Relaxed structures from a DFT study of a Ga vacancy near the interface of pseudomorphic Al0.25Ga0.75N on GaN(0001)

They can include metastable forms and reference structures, such as a clean host or a free molecule. Learned potentials proposed many of the starting structures, and made any amorphous part.

A periodic cell (Al20Ga139N160, charge +1, net moment 4 μB), relaxed in r2SCAN:
319
Lattice="12.7344 0 0 0 11.0283 0 0 0 25.7721" pbc="T T T"
N 3.183 1.839 0.668
N 6.368 1.841 0.709
N 9.547 1.84 0.664
N 12.732 1.841 0.714
N 1.589 4.598 0.707
N 4.778 4.596 0.71
N 7.956 4.594 0.712
N 11.14 4.596 0.71
N 3.183 7.353 0.709
N 6.367 7.352 0.666
N 9.549 7.354 0.712
N 12.732 7.351 0.664
N 1.592 10.108 0.714
N 4.776 10.107 0.706
N 7.959 10.109 0.711
N 11.136 10.107 0.706
Ga 1.596 0.923 1.314
Ga 4.775 0.919 1.32
Ga 7.963 0.922 1.329
Ga 11.13 0.919 1.32
Ga 3.183 3.678 1.32
Ga 6.367 3.676 1.342
Ga 9.549 3.671 1.331
Ga 12.732 3.684 1.332
Ga 1.586 6.439 1.329
Ga 4.781 6.437 1.329
Ga 7.953 6.435 1.331
Ga 11.144 6.437 1.329
Ga 3.188 9.188 1.331
Ga 6.368 9.183 1.33
Ga 9.547 9.189 1.342
Ga 12.727 9.182 1.32
N 1.592 0.921 3.301
N 4.777 0.915 3.28
N 7.959 0.919 3.291
N 11.134 0.915 3.28
N 0.001 3.685 3.288
N 3.18 3.682 3.28
N 6.365 3.675 3.3
N 9.55 3.673 3.293
N 1.589 6.439 3.293
N 4.777 6.435 3.291
N 7.956 6.432 3.292
N 11.142 6.435 3.291
N 3.189 9.19 3.288
N 6.367 9.187 3.291
N 9.548 9.189 3.299
N 12.726 9.187 3.28
Ga 3.186 1.841 3.884
Ga 6.367 1.836 3.92
Ga 9.548 1.837 3.924
Ga 12.729 1.841 3.88
Ga 1.591 4.601 3.918
Ga 4.774 4.597 3.92
Ga 7.959 4.595 3.925
Ga 11.139 4.598 3.92
Ga 3.185 7.352 3.921
Ga 6.368 7.351 3.927
Ga 9.547 7.35 3.923
Ga 12.73 7.353 3.924
Ga 1.59 10.106 3.88
Ga 4.779 10.108 3.918
Ga 7.957 10.109 3.923
Ga 11.139 10.108 3.918
N 3.391 1.96 5.809
N 12.525 1.959 5.806
N 1.591 9.87 5.807
N 6.375 1.838 5.882
N 9.541 1.839 5.884
N 1.591 4.608 5.884
N 4.78 4.602 5.883
N 7.958 4.593 5.884
N 11.135 4.603 5.883
N 3.189 7.346 5.884
N 12.727 7.346 5.885
N 6.37 7.351 5.885
N 9.545 7.35 5.883
N 4.784 10.105 5.883
N 7.958 10.108 5.883
N 11.132 10.105 5.884
Ga 4.813 0.889 6.546
Ga 7.957 0.911 6.527
Ga 11.104 0.888 6.546
Ga 0.005 3.726 6.546
Ga 3.175 3.727 6.546
Ga 6.369 3.676 6.524
Ga 9.546 3.677 6.524
Ga 1.591 6.447 6.527
Ga 4.786 6.437 6.528
Ga 7.958 6.429 6.524
Ga 11.128 6.437 6.527
Ga 3.229 9.176 6.547
Ga 6.378 9.183 6.526
Ga 9.538 9.182 6.526
Ga 12.687 9.176 6.547
N 4.783 0.914 8.485
N 7.958 0.917 8.478
N 11.134 0.914 8.485
N 3.183 3.688 8.485
N 6.366 3.675 8.48
N 9.549 3.675 8.477
N 12.733 3.687 8.487
N 1.591 6.435 8.48
N 4.778 6.435 8.479
N 7.958 6.433 8.477
N 11.137 6.435 8.479
N 3.191 9.186 8.487
N 6.366 9.191 8.479
N 9.549 9.191 8.481
N 12.724 9.186 8.485
N 1.591 0.92 8.732
Ga 6.377 1.84 9.127
Ga 9.539 1.842 9.124
Ga 3.228 1.865 9.127
Ga 12.688 1.863 9.13
Ga 1.592 4.602 9.136
Ga 4.784 4.603 9.127
Ga 7.959 4.598 9.121
Ga 11.129 4.603 9.127
Ga 3.187 7.341 9.128
Ga 12.729 7.342 9.126
Ga 6.37 7.353 9.122
Ga 9.546 7.352 9.124
Ga 1.59 10.059 9.13
Ga 4.783 10.106 9.137
Ga 7.957 10.108 9.125
Ga 11.135 10.106 9.137
N 3.19 1.843 11.077
N 6.368 1.836 11.075
N 9.548 1.839 11.07
N 12.726 1.841 11.083
N 1.593 4.598 11.08
N 4.774 4.598 11.075
N 7.96 4.596 11.073
N 11.138 4.598 11.075
N 3.184 7.348 11.076
N 6.367 7.353 11.069
N 9.549 7.35 11.075
N 12.732 7.351 11.071
N 1.589 10.102 11.083
N 4.778 10.11 11.081
N 7.956 10.111 11.075
N 11.143 10.11 11.081
Ga 1.592 0.921 11.717
Ga 4.78 0.918 11.726
Ga 7.959 0.919 11.722
Ga 11.133 0.918 11.726
Ga 3.185 3.682 11.726
Ga 6.368 3.677 11.71
Ga 9.548 3.675 11.721
Ga 12.731 3.684 11.715
Ga 1.589 6.437 11.724
Ga 4.779 6.435 11.722
Ga 7.956 6.433 11.72
Ga 11.14 6.435 11.722
Ga 3.188 9.186 11.715
Ga 6.369 9.187 11.723
Ga 9.546 9.189 11.712
Ga 12.727 9.184 11.726
N 1.622 0.938 13.671
N 4.744 0.937 13.677
N 7.989 0.937 13.675
N 11.11 0.937 13.677
N 3.182 3.642 13.677
N 9.549 3.641 13.674
N 6.366 3.676 13.651
N 12.733 3.678 13.654
N 1.56 6.452 13.676
N 4.805 6.452 13.675
N 7.927 6.451 13.674
N 11.172 6.452 13.675
N 3.183 9.19 13.654
N 6.366 9.155 13.676
N 9.549 9.19 13.652
N 12.732 9.155 13.677
Ga -0.001 1.839 14.297
Al 3.183 1.839 14.283
Ga 6.367 1.84 14.297
Al 9.549 1.839 14.284
Ga 1.59 4.596 14.298
Ga 4.776 4.596 14.297
Ga 7.957 4.596 14.296
Ga 11.14 4.596 14.298
Ga 3.183 7.352 14.299
Al 6.367 7.352 14.284
Ga 9.549 7.353 14.297
Al 12.733 7.352 14.285
Ga 1.591 10.11 14.297
Ga 4.775 10.109 14.298
Ga 7.958 10.11 14.298
Ga 11.139 10.109 14.298
N 3.182 1.838 16.173
N 9.55 1.839 16.174
N -0.001 1.874 16.248
N 6.366 1.874 16.248
N 1.56 4.578 16.249
N 4.805 4.578 16.248
N 7.927 4.577 16.248
N 11.172 4.578 16.249
N -0.001 7.353 16.174
N 3.183 7.388 16.249
N 6.366 7.353 16.173
N 9.55 7.388 16.248
N 1.621 10.092 16.248
N 4.743 10.092 16.249
N 7.989 10.092 16.249
N 11.11 10.092 16.249
Ga 1.597 0.923 16.856
Ga 4.768 0.923 16.855
Ga 7.964 0.923 16.855
Ga 11.135 0.923 16.855
Ga 3.183 3.669 16.855
Al 6.366 3.677 16.851
Ga 9.549 3.67 16.855
Al 12.733 3.676 16.851
Ga 1.584 6.437 16.856
Ga 4.781 6.437 16.855
Ga 7.951 6.437 16.855
Ga 11.147 6.437 16.855
Al 3.182 9.191 16.851
Ga 6.366 9.183 16.855
Al 9.549 9.191 16.851
Ga 12.733 9.184 16.855
N 6.366 3.677 18.74
N 12.733 3.676 18.74
N 3.182 9.191 18.74
N 9.549 9.191 18.74
N 1.623 0.939 18.809
N 4.741 0.939 18.809
N 7.991 0.939 18.809
N 11.108 0.939 18.809
N 3.182 3.638 18.809
N 9.549 3.639 18.809
N 1.558 6.452 18.81
N 4.807 6.453 18.809
N 7.925 6.453 18.809
N 11.174 6.453 18.809
N -0.001 9.153 18.809
N 6.366 9.153 18.809
Al 3.183 1.839 19.413
Ga 6.366 1.845 19.413
Al 9.55 1.839 19.412
Ga 12.733 1.845 19.414
Ga 1.585 4.592 19.413
Ga 4.78 4.592 19.413
Ga 7.952 4.592 19.413
Ga 11.147 4.592 19.413
Ga 3.183 7.359 19.413
Al 6.366 7.353 19.412
Ga 9.549 7.359 19.413
Al 12.733 7.353 19.412
Ga 1.596 10.107 19.414
Ga 4.768 10.106 19.413
Ga 7.963 10.107 19.413
Ga 11.135 10.106 19.413
N 3.182 1.839 21.302
N 9.55 1.839 21.301
N 6.367 7.353 21.3
N 12.733 7.353 21.301
N -0.001 1.877 21.372
N 6.366 1.877 21.371
N 1.558 4.576 21.371
N 4.807 4.577 21.371
N 7.925 4.577 21.37
N 11.174 4.577 21.371
N 3.183 7.391 21.37
N 9.549 7.391 21.37
N 1.623 10.091 21.371
N 4.741 10.091 21.371
N 7.991 10.091 21.37
N 11.108 10.091 21.371
Ga 1.597 0.923 21.971
Ga 4.768 0.923 21.971
Ga 7.964 0.923 21.971
Ga 11.135 0.923 21.971
Ga 3.183 3.67 21.971
Al 6.366 3.677 21.972
Ga 9.549 3.669 21.971
Al 12.733 3.677 21.973
Ga 1.584 6.438 21.97
Ga 4.781 6.438 21.971
Ga 7.951 6.437 21.972
Ga 11.147 6.438 21.971
Al 3.182 9.191 21.972
Ga 6.367 9.183 21.971
Al 9.549 9.19 21.972
Ga 12.733 9.183 21.971
N 1.625 0.94 23.932
N 4.74 0.94 23.93
N 7.993 0.939 23.929
N 11.107 0.94 23.93
N 3.183 3.637 23.93
N 9.549 3.637 23.929
N 6.367 3.677 23.866
N 12.732 3.677 23.867
N 1.556 6.455 23.928
N 4.81 6.454 23.929
N 7.923 6.453 23.93
N 11.175 6.454 23.929
N 6.367 9.15 23.929
N -0.001 9.151 23.93
N 3.182 9.191 23.867
N 9.548 9.19 23.866
Al 3.184 1.839 24.534
Ga 6.368 1.843 24.525
Al 9.548 1.839 24.535
Ga 12.732 1.843 24.525
Ga 1.587 4.595 24.523
Ga 4.78 4.594 24.525
Ga 7.954 4.594 24.528
Ga 11.143 4.595 24.525
Ga 3.183 7.356 24.525
Al 6.367 7.353 24.537
Ga 9.549 7.357 24.527
Al 12.733 7.352 24.534
Ga 1.594 10.107 24.525
Ga 4.772 10.107 24.523
Ga 7.961 10.107 24.527
Ga 11.136 10.107 24.523

A periodic cell (Al20Ga139N160, charge +4, net moment 1 μB), relaxed in r2SCAN:
319
Lattice="12.7344 0 0 0 11.0283 0 0 0 25.7721" pbc="T T T"
N 0 1.834 0.719
N 3.204 1.838 0.663
N 6.383 1.833 0.706
N 9.566 1.827 0.679
N 1.586 4.577 0.725
N 4.789 4.585 0.708
N 7.967 4.584 0.712
N 11.157 4.575 0.73
N 0.001 7.328 0.671
N 3.189 7.326 0.709
N 6.375 7.342 0.664
N 9.559 7.341 0.715
N 4.793 10.101 0.702
N 7.969 10.101 0.71
N 11.135 10.108 0.721
N 1.6 10.097 0.773
Ga 4.795 0.915 1.295
Ga 7.974 0.913 1.312
Ga 11.145 0.918 1.329
Ga 1.609 0.956 1.253
Ga 3.196 3.676 1.306
Ga 6.379 3.667 1.323
Ga 9.553 3.662 1.321
Ga 1.59 6.416 1.313
Ga 4.798 6.419 1.309
Ga 7.96 6.423 1.314
Ga 11.142 6.413 1.321
Ga 3.233 9.154 1.264
Ga 6.386 9.171 1.306
Ga 9.546 9.174 1.324
Ga 12.7 9.151 1.261
Ga 0.003 3.659 1.354
N 1.624 0.92 3.295
N 4.797 0.906 3.269
N 7.98 0.91 3.287
N 11.175 0.912 3.334
N 3.19 3.673 3.28
N 6.376 3.666 3.293
N 9.559 3.663 3.294
N 1.591 6.415 3.296
N 4.785 6.425 3.286
N 7.962 6.422 3.287
N 11.153 6.407 3.3
N 3.216 9.162 3.294
N 6.377 9.176 3.281
N 9.557 9.171 3.296
N 12.721 9.165 3.3
N 0.016 3.616 3.36
Ga 1.605 10.088 3.458
Ga 3.223 1.837 3.865
Ga 6.389 1.833 3.898
Ga 9.558 1.836 3.909
Ga 1.602 4.575 3.918
Ga 4.789 4.586 3.896
Ga 7.966 4.587 3.909
Ga 11.148 4.564 3.92
Ga 0.001 7.317 3.901
Ga 3.191 7.316 3.886
Ga 6.379 7.341 3.905
Ga 9.552 7.329 3.905
Ga 4.806 10.11 3.877
Ga 7.965 10.102 3.893
Ga 11.125 10.099 3.897
Ga 0.045 1.779 3.952
N 3.392 1.96 5.792
N 6.383 1.837 5.87
N 9.561 1.841 5.877
N 11.165 4.542 5.891
N 1.585 4.593 5.894
N 4.782 4.597 5.87
N 7.963 4.588 5.877
N 0.001 7.339 5.874
N 3.169 7.342 5.864
N 9.553 7.332 5.877
N 6.367 7.355 5.875
N 4.787 10.12 5.855
N 7.957 10.117 5.864
N 11.109 10.109 5.872
N 0.142 1.707 6.095
Ga 4.815 0.912 6.52
Ga 7.956 0.919 6.516
Ga 3.183 3.723 6.523
Ga 6.376 3.674 6.513
Ga 9.539 3.675 6.532
Ga 1.585 6.428 6.541
Ga 4.81 6.405 6.514
Ga 7.953 6.418 6.519
Ga 11.106 6.375 6.525
Ga 6.412 9.18 6.517
Ga 9.486 9.157 6.522
Ga 11.034 0.873 6.58
Ga 0.023 3.706 6.595
Ga 3.479 9.028 6.604
Ga 12.423 9.023 6.622
N 0.978 0.799 6.74
N 1.158 0.87 8.004
N 3.167 9.218 8.446
N 4.761 0.921 8.46
N 7.935 0.922 8.464
N 11.068 0.922 8.491
N 3.159 3.711 8.467
N 6.345 3.688 8.469
N 9.528 3.689 8.478
N 12.704 3.739 8.513
N 1.577 6.448 8.478
N 7.939 6.446 8.467
N 4.755 6.464 8.46
N 11.119 6.45 8.467
N 6.343 9.207 8.462
N 9.526 9.197 8.468
N 12.688 9.181 8.471
Ga 1.553 10.08 9.041
Ga 6.392 1.863 9.134
Ga 9.488 1.867 9.148
Ga 12.584 1.935 9.128
Ga 4.792 4.648 9.135
Ga 7.941 4.616 9.131
Ga 3.162 7.338 9.15
Ga 6.361 7.369 9.128
Ga 9.522 7.36 9.134
Ga 7.937 10.12 9.136
Ga 3.417 2.005 9.2
Ga 1.572 4.623 9.165
Ga 11.088 4.633 9.154
Ga 12.709 7.321 9.155
Ga 4.787 10.13 9.155
Ga 11.081 10.123 9.166
N 3.166 1.857 11.049
N 12.72 1.851 11.033
N 1.571 10.155 10.969
N 6.347 1.849 11.066
N 9.529 1.855 11.073
N 1.58 4.618 11.086
N 4.754 4.615 11.067
N 7.942 4.61 11.069
N 11.119 4.615 11.083
N 3.164 7.374 11.068
N 6.351 7.367 11.061
N 9.534 7.363 11.07
N 12.719 7.37 11.071
N 4.762 10.125 11.069
N 7.939 10.124 11.07
N 11.124 10.124 11.079
Ga 1.565 0.937 11.709
Ga 4.776 0.923 11.748
Ga 7.943 0.929 11.741
Ga 11.115 0.935 11.734
Ga 6.354 3.694 11.725
Ga 9.527 3.693 11.743
Ga 12.714 3.701 11.725
Ga 7.941 6.446 11.733
Ga 1.574 6.457 11.747
Ga 4.766 6.457 11.737
Ga 11.12 6.452 11.745
Ga 3.162 9.216 11.702
Ga 6.358 9.195 11.738
Ga 9.526 9.196 11.73
Ga 12.719 9.21 11.715
Ga 3.166 3.717 11.752
N 1.611 0.95 13.642
N 12.722 3.686 13.647
N 3.162 9.209 13.628
N 4.729 0.95 13.672
N 7.975 0.948 13.677
N 11.102 0.951 13.667
N 3.171 3.651 13.676
N 6.352 3.688 13.651
N 9.537 3.653 13.679
N 1.549 6.465 13.678
N 4.791 6.465 13.673
N 7.915 6.463 13.673
N 11.162 6.466 13.679
N 6.352 9.167 13.674
N 9.538 9.202 13.654
N 12.73 9.173 13.652
Al 3.169 1.849 14.292
Ga 6.357 1.853 14.313
Al 9.538 1.851 14.295
Ga 12.723 1.85 14.307
Ga 1.576 4.607 14.313
Ga 4.767 4.609 14.314
Ga 7.945 4.608 14.312
Ga 11.129 4.607 14.312
Ga 3.171 7.37 14.307
Al 6.356 7.363 14.296
Ga 9.537 7.364 14.313
Al 12.723 7.369 14.293
Ga 1.58 10.125 14.306
Ga 4.759 10.117 14.307
Ga 7.946 10.12 14.313
Ga 11.132 10.121 14.304
N 3.172 1.845 16.172
N 9.544 1.845 16.176
N 12.729 1.88 16.246
N 3.175 7.4 16.247
N 6.358 7.36 16.177
N 12.726 7.365 16.174
N 1.614 10.102 16.244
N 4.733 10.099 16.246
N 11.106 10.099 16.245
N 6.357 1.881 16.252
N 1.552 4.586 16.251
N 4.796 4.586 16.252
N 7.919 4.585 16.252
N 11.167 4.585 16.251
N 9.542 7.395 16.253
N 7.981 10.099 16.253
Ga 1.59 0.93 16.868
Ga 4.759 0.93 16.864
Ga 7.958 0.93 16.865
Ga 11.129 0.929 16.864
Ga 3.175 3.675 16.865
Al 6.359 3.684 16.861
Ga 9.543 3.676 16.864
Al 12.726 3.683 16.86
Ga 1.576 6.448 16.864
Ga 4.773 6.447 16.865
Ga 7.944 6.444 16.866
Ga 11.142 6.446 16.865
Al 3.174 9.199 16.86
Ga 6.358 9.19 16.865
Al 9.544 9.198 16.859
Ga 12.726 9.192 16.866
N 6.362 3.68 18.746
N 12.73 3.678 18.746
N 3.177 9.195 18.747
N 9.548 9.194 18.745
N 1.62 0.94 18.817
N 4.737 0.941 18.815
N 7.988 0.942 18.814
N 11.107 0.941 18.815
N 3.178 3.64 18.814
N 9.547 3.641 18.814
N 1.554 6.456 18.815
N 4.802 6.456 18.814
N 7.922 6.455 18.815
N 11.172 6.456 18.815
N 6.361 9.156 18.814
N 12.731 9.156 18.816
Al 3.179 1.841 19.419
Ga 6.364 1.848 19.416
Al 9.547 1.841 19.416
Ga 12.73 1.847 19.42
Ga 1.581 4.594 19.416
Ga 4.777 4.595 19.416
Ga 7.95 4.594 19.417
Ga 11.144 4.595 19.417
Ga 3.179 7.362 19.419
Al 6.364 7.355 19.415
Ga 9.547 7.362 19.417
Al 12.73 7.356 19.419
Ga 1.593 10.109 19.422
Ga 4.765 10.108 19.419
Ga 7.961 10.109 19.416
Ga 11.133 10.109 19.42
N 3.181 1.836 21.312
N 9.552 1.837 21.307
N 6.367 7.35 21.305
N 12.733 7.352 21.313
N 0.001 1.873 21.382
N 6.368 1.874 21.375
N 1.557 4.575 21.376
N 4.807 4.574 21.375
N 7.928 4.574 21.376
N 11.175 4.574 21.377
N 3.182 7.389 21.381
N 9.551 7.388 21.377
N 1.623 10.089 21.386
N 4.741 10.088 21.38
N 7.993 10.089 21.375
N 11.111 10.089 21.382
Ga 1.597 0.921 21.973
Ga 4.772 0.922 21.964
Ga 7.967 0.921 21.967
Ga 11.134 0.922 21.968
Ga 3.183 3.67 21.967
Al 6.369 3.675 21.968
Ga 9.551 3.667 21.971
Al 12.733 3.675 21.971
Ga 1.584 6.433 21.967
Ga 4.783 6.434 21.964
Ga 7.953 6.434 21.967
Ga 11.146 6.432 21.969
Al 3.183 9.188 21.975
Ga 6.37 9.18 21.963
Al 9.55 9.187 21.97
Ga 12.733 9.181 21.974
N 4.748 0.935 23.932
N 8.001 0.934 23.935
N 11.111 0.934 23.938
N 3.185 3.634 23.936
N 9.556 3.63 23.94
N 0.002 3.67 23.873
N 6.372 3.672 23.868
N 1.558 6.442 23.938
N 4.815 6.447 23.931
N 7.929 6.447 23.933
N 11.178 6.442 23.938
N 6.374 9.143 23.93
N 3.184 9.184 23.885
N 9.554 9.182 23.873
N 1.629 0.932 23.953
N 0.002 9.144 23.955
Al 3.196 1.838 24.518
Ga 6.378 1.839 24.51
Al 9.555 1.833 24.533
Ga 12.73 1.841 24.511
Ga 1.588 4.582 24.519
Ga 4.786 4.587 24.51
Ga 7.961 4.588 24.515
Ga 11.149 4.584 24.524
Al 0 7.335 24.524
Ga 3.188 7.337 24.504
Al 6.373 7.345 24.523
Ga 9.553 7.347 24.516
Ga 1.597 10.1 24.517
Ga 4.786 10.104 24.499
Ga 7.966 10.103 24.512
Ga 11.133 10.107 24.512

A periodic cell (Al20Ga139N160, charge +3), relaxed in r2SCAN:
319
Lattice="12.7344 0 0 0 11.0283 0 0 0 25.7721" pbc="T T T"
N 3.188 1.834 0.669
N 6.359 1.826 0.732
N 9.552 1.824 0.686
N 12.723 1.835 0.714
N 1.586 4.572 0.734
N 4.77 4.574 0.727
N 7.954 4.581 0.719
N 11.144 4.574 0.728
N 3.184 7.325 0.711
N 6.363 7.34 0.673
N 9.548 7.342 0.718
N 12.726 7.323 0.666
N 4.781 10.11 0.722
N 7.957 10.101 0.721
N 11.126 10.109 0.722
N 1.59 10.091 0.762
Ga 1.593 0.948 1.258
Ga 4.763 0.922 1.343
Ga 7.96 0.914 1.336
Ga 11.138 0.922 1.343
Ga 3.182 3.656 1.346
Ga 6.367 3.664 1.345
Ga 9.543 3.658 1.333
Ga 1.584 6.415 1.317
Ga 4.787 6.412 1.325
Ga 7.95 6.421 1.326
Ga 11.133 6.411 1.325
Ga 12.69 9.148 1.26
Ga 3.22 9.152 1.274
Ga 6.373 9.17 1.322
Ga 9.537 9.175 1.334
Ga 12.729 3.661 1.358
N 1.59 0.898 3.271
N 4.733 0.921 3.341
N 7.957 0.916 3.31
N 11.173 0.921 3.34
N 0.009 3.63 3.345
N 3.167 3.628 3.337
N 6.362 3.661 3.308
N 9.548 3.659 3.301
N 1.586 6.418 3.289
N 4.772 6.408 3.298
N 7.953 6.42 3.295
N 11.141 6.407 3.298
N 3.202 9.157 3.297
N 6.361 9.175 3.295
N 9.549 9.177 3.302
N 12.706 9.154 3.288
Ga 1.586 10.075 3.471
Ga 6.356 1.831 3.934
Ga 9.555 1.831 3.938
Ga 1.589 4.586 3.933
Ga 4.769 4.565 3.925
Ga 7.956 4.581 3.925
Ga 11.139 4.564 3.925
Ga 3.184 7.312 3.9
Ga 6.365 7.334 3.921
Ga 9.545 7.332 3.917
Ga 12.727 7.313 3.904
Ga 4.787 10.105 3.903
Ga 7.954 10.102 3.909
Ga 11.124 10.105 3.902
Ga 0.051 1.8 3.974
Ga 3.125 1.801 3.979
N 6.301 1.819 5.897
N 9.61 1.818 5.899
N 4.741 4.545 5.888
N 11.17 4.544 5.888
N 1.589 4.643 5.887
N 7.956 4.574 5.887
N 0.002 7.341 5.869
N 3.175 7.341 5.867
N 6.356 7.343 5.885
N 9.555 7.342 5.883
N 4.767 10.121 5.866
N 7.955 10.118 5.872
N 11.144 10.122 5.866
N 0.308 1.772 6.043
N 2.87 1.774 6.043
Ga 7.955 0.925 6.528
Ga 6.359 3.662 6.536
Ga 9.552 3.662 6.536
Ga 4.798 6.375 6.53
Ga 7.956 6.415 6.527
Ga 11.112 6.374 6.53
Ga 6.406 9.181 6.527
Ga 9.504 9.18 6.527
Ga 4.697 0.905 6.562
Ga 11.215 0.905 6.562
N 1.587 1.062 6.575
Ga 0.056 3.7 6.566
Ga 3.121 3.701 6.566
Ga 1.589 6.445 6.551
Ga 3.472 9.021 6.623
Ga 12.438 9.021 6.623
N 1.588 1.038 8.156
N 4.762 0.94 8.479
N 7.955 0.938 8.469
N 11.149 0.94 8.479
N 3.179 3.733 8.49
N 6.361 3.696 8.479
N 9.55 3.696 8.477
N 12.732 3.733 8.492
N 1.589 6.466 8.482
N 4.767 6.46 8.469
N 7.956 6.45 8.471
N 11.143 6.46 8.469
N 3.183 9.217 8.459
N 6.36 9.211 8.467
N 9.551 9.211 8.469
N 12.729 9.217 8.457
Ga 1.588 10.184 9.003
Ga 3.188 1.898 9.07
Ga 6.371 1.863 9.127
Ga 9.541 1.864 9.125
Ga 12.723 1.897 9.072
Ga 4.784 4.624 9.14
Ga 7.957 4.613 9.13
Ga 11.125 4.624 9.14
Ga 6.369 7.369 9.127
Ga 9.542 7.367 9.129
Ga 4.799 10.148 9.15
Ga 7.955 10.133 9.131
Ga 11.115 10.148 9.15
Ga 1.59 4.633 9.156
Ga 3.177 7.35 9.154
Ga 0 7.351 9.152
N 0.013 1.854 11.014
N 3.164 1.856 11.009
N 1.587 10.164 10.961
N 6.362 1.854 11.065
N 9.549 1.857 11.06
N 1.591 4.627 11.082
N 4.77 4.62 11.075
N 7.958 4.615 11.07
N 11.137 4.62 11.075
N 3.178 7.377 11.074
N 6.363 7.372 11.062
N 9.548 7.369 11.068
N 12.733 7.38 11.069
N 4.776 10.131 11.068
N 7.953 10.128 11.067
N 11.14 10.131 11.068
Ga 1.59 0.946 11.704
Ga 4.764 0.947 11.709
Ga 7.957 0.938 11.725
Ga 11.144 0.947 11.71
Ga 3.179 3.693 11.716
Ga 6.366 3.696 11.716
Ga 9.545 3.694 11.727
Ga 12.731 3.696 11.704
Ga 1.587 6.459 11.739
Ga 4.777 6.456 11.732
Ga 7.954 6.451 11.726
Ga 11.137 6.456 11.732
Ga 0.008 9.224 11.699
Ga 3.169 9.226 11.688
Ga 6.367 9.204 11.729
Ga 9.544 9.206 11.718
N 1.619 0.952 13.647
N 6.363 3.692 13.648
N 12.731 3.687 13.638
N 0.005 9.177 13.646
N 3.171 9.213 13.623
N 9.548 9.207 13.648
N 4.735 0.956 13.655
N 7.986 0.952 13.669
N 11.113 0.956 13.655
N 3.179 3.652 13.66
N 9.547 3.656 13.671
N 1.557 6.468 13.675
N 4.801 6.469 13.673
N 7.924 6.468 13.671
N 11.172 6.469 13.673
N 6.361 9.171 13.671
Al 3.179 1.853 14.28
Ga 6.362 1.854 14.296
Al 9.549 1.853 14.282
Ga 12.732 1.853 14.296
Ga 1.587 4.607 14.296
Ga 4.771 4.609 14.298
Ga 7.955 4.61 14.301
Ga 11.14 4.609 14.298
Ga 3.18 7.375 14.296
Al 6.364 7.367 14.289
Ga 9.546 7.368 14.303
Al 12.732 7.373 14.282
Ga 1.589 10.129 14.297
Ga 4.766 10.127 14.289
Ga 7.956 10.125 14.301
Ga 11.143 10.127 14.29
N 3.178 1.847 16.167
N 9.549 1.847 16.169
N 6.362 1.883 16.244
N 12.733 1.883 16.242
N 1.557 4.588 16.243
N 4.801 4.588 16.245
N 7.924 4.587 16.248
N 11.172 4.588 16.245
N 3.18 7.403 16.244
N 6.364 7.363 16.174
N 9.547 7.398 16.249
N 12.731 7.367 16.169
N 1.619 10.104 16.242
N 4.738 10.102 16.239
N 7.986 10.102 16.247
N 11.11 10.102 16.24
Ga 1.595 0.933 16.858
Ga 4.764 0.932 16.855
Ga 7.962 0.933 16.855
Ga 11.133 0.932 16.856
Ga 3.179 3.678 16.856
Al 6.363 3.685 16.851
Ga 9.548 3.678 16.855
Al 12.731 3.686 16.851
Ga 1.582 6.449 16.854
Ga 4.777 6.447 16.856
Ga 7.949 6.446 16.859
Ga 11.147 6.448 16.856
Al 3.179 9.202 16.853
Ga 6.362 9.194 16.855
Al 9.548 9.201 16.851
Ga 12.731 9.195 16.858
N 6.363 3.681 18.741
N 12.731 3.68 18.741
N 3.179 9.196 18.744
N 9.548 9.196 18.742
N 1.621 0.942 18.813
N 4.738 0.942 18.811
N 7.988 0.943 18.81
N 11.107 0.942 18.811
N 3.179 3.641 18.811
N 9.547 3.642 18.81
N 1.555 6.457 18.81
N 4.803 6.457 18.811
N 7.923 6.456 18.813
N 11.173 6.457 18.811
N 6.362 9.158 18.811
N 12.731 9.158 18.813
Al 3.18 1.842 19.415
Ga 6.364 1.849 19.413
Al 9.547 1.842 19.412
Ga 12.731 1.849 19.415
Ga 1.583 4.596 19.411
Ga 4.778 4.595 19.412
Ga 7.95 4.595 19.414
Ga 11.144 4.595 19.412
Ga 3.18 7.363 19.415
Al 6.363 7.356 19.412
Ga 9.547 7.363 19.413
Al 12.731 7.356 19.414
Ga 1.594 10.11 19.417
Ga 4.766 10.11 19.415
Ga 7.961 10.111 19.413
Ga 11.133 10.11 19.415
N 3.179 1.836 21.31
N 9.546 1.837 21.306
N 6.364 7.351 21.306
N 12.731 7.352 21.31
N 6.364 1.875 21.376
N 12.732 1.874 21.38
N 1.555 4.574 21.374
N 4.805 4.574 21.375
N 7.923 4.574 21.377
N 11.171 4.574 21.375
N 3.18 7.389 21.38
N 9.547 7.389 21.376
N 1.621 10.089 21.384
N 4.738 10.089 21.38
N 7.988 10.091 21.376
N 11.107 10.089 21.38
Ga 1.594 0.921 21.972
Ga 4.768 0.922 21.968
Ga 7.961 0.922 21.972
Ga 11.13 0.922 21.967
Ga 3.18 3.67 21.968
Al 6.364 3.673 21.974
Ga 9.547 3.667 21.972
Al 12.73 3.676 21.971
Ga 1.582 6.432 21.968
Ga 4.781 6.433 21.968
Ga 7.949 6.434 21.969
Ga 11.142 6.432 21.968
Al 3.181 9.188 21.976
Ga 6.365 9.181 21.968
Al 9.545 9.188 21.971
Ga 12.729 9.181 21.972
N 4.74 0.935 23.936
N 7.99 0.934 23.942
N 11.101 0.935 23.936
N 3.179 3.631 23.937
N 9.547 3.628 23.941
N 6.363 3.668 23.878
N 12.731 3.672 23.874
N 1.554 6.44 23.939
N 4.809 6.442 23.936
N 7.921 6.446 23.936
N 11.17 6.442 23.936
N 6.364 9.143 23.938
N 3.181 9.183 23.887
N 9.545 9.183 23.875
N 1.622 0.931 23.952
N 12.729 9.143 23.951
Al 3.188 1.836 24.526
Ga 6.365 1.836 24.53
Al 9.546 1.832 24.542
Ga 12.722 1.841 24.513
Ga 1.585 4.579 24.529
Ga 4.775 4.582 24.527
Ga 7.952 4.586 24.525
Ga 11.141 4.583 24.527
Ga 3.183 7.337 24.51
Al 6.365 7.343 24.533
Ga 9.545 7.347 24.521
Al 12.727 7.333 24.524
Ga 1.591 10.098 24.518
Ga 4.778 10.108 24.516
Ga 7.958 10.103 24.524
Ga 11.126 10.107 24.516
